the aqueous equilibrium [Ni(H2O)6]²⁺ + CH5N ⇌ [Ni(CH5N)(H2O)5]²⁺ + H2O (ligand, in any protonation state: methylamine) was studied in ωB97M-V/SMD//B3LYP-D4 with 12 explicit outer waters (remark: this method missed its lab check; the method's mean absolute error on like measurements is 1.8 log units), where its log₁₀ K<sub>bind</sub> (25 °C) equals 5.0 and its standard reaction free energy ΔG° at 25 °C equals -28.8 kJ mol⁻¹.
a threefold-coordinated C atom with one dangling bond and three Si neighbours, near the interface between SiO<sub>2</sub> and the polar (0001) and (000-1) faces of 4H-SiC (model no. 4) (0.9 Å into the 4H-SiC from interface 2, the C face, (000-1), of 4H-SiC against SiO2) was studied in HSE06 hybrid DFT (remark: one site in one model; this method failed its lab check), where its position of the 0/-1 charge transition level relative to the valence-band maximum of 4H-SiC equals 1.54 eV, its ε(0/-1) relative to the conduction band minimum of 4H-SiC, measured downward equals 1.60 eV, its thermodynamic transition level ε(0/-1) relative to the valence band maximum of amorphous SiO<sub>2</sub> equals 4.03 eV and its trap depth below the conduction band of amorphous SiO<sub>2</sub>, 0/-1 transition equals 3.44 eV.
Within r2SCAN+rVV10, wurtzite ZnO with Mg on 50% of the cation sites, with the dopants filling adjacent basal planes in turn (stress-free, Zn24Mg24O48 cell) (remark: this method missed its lab check) is found to have an ε<sub>∞</sub> perpendicular to c of 3.49 and an ion-clamped dielectric constant parallel to c of 3.42.
monoclinic (P21/c) ZrO2 with Y on 6.25% of the cation sites and Ta on 6.25% of the cation sites (stress-free, one quasi-random Zr28Y2Ta2O64 cell) was studied in HSE06 hybrid DFT (remark: not checked against measurements), where its mean electronic dielectric constant equals 4.50.
Within optB88-vdW//r2SCAN+rVV10, the reaction O-H* + TiCl4 → O-TiCl3* + HCl on Cu<sub>2</sub>O(100) with 5.6 bridging OH/nm² (model of native copper oxide) (1.43 nm² cell) (remark: r2SCAN+rVV10 missed its lab check on barriers) is found to have an apparent activation energy relative to the separated reactants of -0.58 eV.
SiClCH3* dissociation into CH3* and SiCl* on Co(0001) was studied in RPBE//rev-vdW-DF2, where its activation energy (E<sub>a</sub>) relative to the adsorbed reactant state equals 0.94 eV.
Within rev-vdW-DF2 on r2SCAN+rVV10 geometries, the reaction Si-H + HCl → Si-Cl + H2 of one molecule with one Si-H bond in hydrogenated a-SiC containing 42 atom % H (Si<sub>40</sub>C<sub>44</sub>H<sub>60</sub> supercell) (at one 1.49 Å bond picked for a low transition state, with the attacked Si bonded to 1 H and 3 C, and the leaving H to 1 Si) (remark: the same calculation in r2SCAN+rVV10 missed its lab check on reaction energies; the glass is a bond-switching model) is found to have an energy of reaction (referenced to the free gas and pristine glass, with the byproduct desorbed to the gas phase, negative when favorable) of -0.84 eV.
e + FeOCl → Cl + FeO+ + 2e (dissociative ionization, gas phase) was studied in r2SCAN-D4//ωB97X-D3(BJ) (remark: not checked against measurements; a ground state's spin is unsure), where its thermochemical threshold at 0 K equals 12.73 eV.
gaseous ZnBr2 (name: zinc dibromide) was studied in B2GP-PLYP-D3(BJ)//ωB97X-D3(BJ), where its vertical ionization energy equals 10.66 eV.
Within r2SCAN-D4//ωB97X-D3(BJ), the gas-phase dissociative ionization e⁻ + AlMe2(Me-amd) → AlMe2 + Me-amd⁺ (rearranged) + 2 e⁻ (Me-amd: N,N'-dimethylacetamidinato) (remark: not checked against measurements) is found to have a thermochemical threshold at 0 K of 13.14 eV.
Within DFT (PBEsol), the band of the scissor of SiH2 bonded to two Ge (one mode per cell) at the reacting site after the step SiH2(g) → SiH2* (at neighbouring atoms of two dimers in one row (bare Ge and bare Ge)) on clean 2×1-reconstructed Si(001) surface (2.4 nm² cell) (remark: the product may have lower forms) is found to have a harmonic frequency of 856 cm⁻¹.
Within PBEsol ΔSCF on r2SCAN+rVV10 geometries, a surface O atom (bonded to 2 Al; 4.9 Å below the adsorbate-free surface's top heavy atom) beside reacted Hf(NEtMe)4 (turned into C12H33HfN4 (with H from the slab, on O)) on amorphous Al2O3 with 7.2 OH per nm² (coverage 0.45 per nm²) (remark: its lab check passed, but had no case like this; one small patch, and a learned potential made the glass; the surface is metastable, as it has a lower form; other products may be lower) is found to have an O 1s BE (vs. E<sub>vac</sub> of the adsorbate-free surface, one-point calibration to experiment) of 534.65 eV and an O 1s CLS relative to the substrate component of -1.39 eV.
Within scalar-relativistic Hartree-Fock, a free pair of neutral indium and bismuth atoms (lowest electronic state found, relative to the separate atoms) (remark: not checked against measurements) is found to have an interaction energy at a separation of 0.4 Å of 8859.2 eV, an interaction energy at a separation of 0.45 Å of 6224.1 eV, an interaction energy at a separation of 0.5 Å of 4530.4 eV, an interaction energy at a separation of 0.6 Å of 2568.8 eV, an interaction energy at a separation of 0.7 Å of 1501.1 eV and an interaction energy at a separation of 0.8 Å of 906.5 eV.
Within r2SCAN meta-GGA, HfO<sub>2</sub>:Sc (Pca2₁, 6.25% cation-site substitution, 1.56% of O sites vacant for charge balance) ((111) film at -1% biaxial strain, one quasi-random Hf30Sc2O63 cell, single domain, axis 1 the long one and 3 along the polarization as counted from fluorite) (remark: not checked against measurements) is found to have a piezoelectric tensor element e33 of -1.16 C/m², a piezoelectric tensor element e31 of -1.31 C/m², a piezoelectric tensor element e32 of -1.32 C/m², a piezoelectric tensor element e15 of -0.19 C/m² and a piezoelectric tensor element e24 of 0.63 C/m².
Within r2SCAN-D4//PBE0-D3(BJ), the gas-phase reaction Sb(nPr)Cl2 → SbCl2 + nPr is found to have a BDE at 298 K of 214.1 kJ mol⁻¹.
Within transition-state theory on r2SCAN-D4//PBE0-D3(BJ), the gas-phase reaction Ti(C5Me5)(OMe)3 + H2O → Ti(OH)(OMe)3 + C5Me5H (remark: not checked against measurements; the barrier from the reactants' complex may be much higher) is found to have a log10 of the reaction frequency per molecule (s⁻¹) in 100 Pa of co-reactant at 200 °C of -7.6, a log10 of the reaction frequency per molecule (s⁻¹) in 100 Pa of co-reactant at 300 °C of -5.8 and a log10 of the reaction frequency per molecule (s⁻¹) in 100 Pa of co-reactant at 400 °C of -4.6.
gaseous SiBrI3 (10 Pa in 100 Pa of N2) was studied in unimolecular rate theory on CCSD(T)//PBE0-D3(BJ) (remark: the same calculation in ωB97M-V missed its lab check on main-group rates), where its common logarithm of the upper bound to the total one-step unimolecular thermal decomposition rate in s⁻¹ at 100 °C equals -21.8, its common logarithm of the upper bound to the total one-step unimolecular thermal decomposition rate in s⁻¹ at 200 °C equals -14.3, its common logarithm of the upper bound to the total one-step unimolecular thermal decomposition rate in s⁻¹ at 300 °C equals -9.5, its common logarithm of the upper bound to the total one-step unimolecular thermal decomposition rate in s⁻¹ at 400 °C equals -6.2 and its lower bound on the temperature at which the total one-step unimolecular decomposition rate reaches 0.01 s⁻¹ equals 605 °C.
The 96 O atoms in InGaZnO<sub>4</sub> (amorphous, low density, 5.53 g/cm³) (defect-free, quenched sample 2) was studied in r2SCAN meta-GGA (remark: not checked against measurements; a learned potential made the glass), where its initial-state O 1s core-electron binding energy (CEBE) relative to the mean of all O atoms, averaged across the 9 with bonds to 2 Ga and 1 Zn equals -0.03 eV, its initial-state O 1s core-electron binding energy (CEBE) relative to the mean of all O atoms, averaged across the 3 with bonds to 2 Ga and 2 Zn equals 0.68 eV, its initial-state O 1s core-electron binding energy (CEBE) relative to the mean of all O atoms, averaged across the 4 with bonds to 1 Ga and 2 Zn equals -0.39 eV, its initial-state O 1s core-electron binding energy (CEBE) relative to the mean of all O atoms, averaged across the 11 with bonds to 2 In and 1 Ga equals -0.25 eV, its initial-state O 1s core-electron binding energy (CEBE) relative to the mean of all O atoms, averaged across the 3 with bonds to 2 In and 2 Ga equals 0.05 eV and its average initial-state O 1s XPS chemical shift from the overall mean binding energy for the 9 atoms coordinated to 2 In, 1 Ga and 1 Zn equals 0.37 eV.
the aqueous cleavage of the Ti-N bond of Ti(OH)3-NHTi(OH)3 (a cluster model of the oxidised surface of a nitride of Ti) by HO2⁻ (keeping its O-O bond) (3 further explicit waters, etchant at 1 mol/L, a path on which the metal first binds the new group) was studied in LC-ωPBE-D3(BJ)/SMD//B3LYP-D4 (remark: this method missed its lab check; the change with temperature is unreliable; a lower path may exist; the metal has fewer neighbors than in many solids, so may react far more easily than its film; the metal may hold too few waters; ωB97M-V's barriers on metals are below measured ones; forms with a further bridge, which can be much lower, were left out), where its log₁₀(k<sub>TST</sub>/s⁻¹) per bond (80 °C, [etchant] = 1 M) equals 6.7.
an intrinsic (111) stacking fault in compositionally disordered zinc-blende In<sub>0.75</sub>Ga<sub>0.25</sub>P (without segregation) was studied in r2SCAN meta-GGA (remark: this method missed its lab check), where its stacking fault energy equals 23.6 mJ/m².
SiCl<sub>2</sub>CH<sub>3</sub>* → CH<sub>3</sub>* + SiCl<sub>2</sub>* on Si-terminated Mo<sub>3</sub>Si(110) was studied in rev-vdW-DF2 (remark: this method missed its lab check), where its activation energy (E<sub>a</sub>) relative to the adsorbed reactant state equals 1.09 eV.
Within r2SCAN+rVV10//rev-vdW-DF2, RuO(C<sub>2</sub>H<sub>5</sub>)F<sub>3</sub>* → RuOF<sub>3</sub>* + C<sub>2</sub>H<sub>5</sub>* on Ru(0001) (remark: this method puts whole depositions too far uphill) is found to have a ΔE<sub>rxn</sub> (species adsorbed separately) of -0.22 eV.
MoCl<sub>5</sub>* + SiCl<sub>3</sub>* -> MoCl<sub>4</sub>* + SiCl<sub>4</sub>* on Si-terminated tetragonal MoSi<sub>2</sub> (112) was studied in RPBE//rev-vdW-DF2 (remark: this method puts whole depositions too far uphill), where its ΔE<sub>rxn</sub> (species adsorbed separately) equals 0.65 eV.
Within r2SCAN+rVV10, the reaction O-H* + HfCl4 → O-HfCl3* + HCl (first ligand exchange) on TiN(111), with a full layer of O in the places of the next N, and H on one O in three (0.93 nm² cell) (remark: this method missed its lab check on barriers; a higher saddle may lie on the way) is found to have an activation energy from the adsorbed state of 0.76 eV, a TS energy vs. separated reactants of -0.60 eV, a barrier for the back reaction of the adsorbed products of 1.00 eV and an overall energy barrier including desorption (largest rise from any state to a later one) of 0.76 eV.